Within rigid-ion Morse (force field), Al4SnGeSi2O14 (space group Cm) (remark: doubtful: the cell and its end members may not have kept one structure) is found to have an enthalpy of mixing ΔH_mix from the Cm end members Al2GeSiO7 and Al2SnSiO7 of 8.374 meV/atom.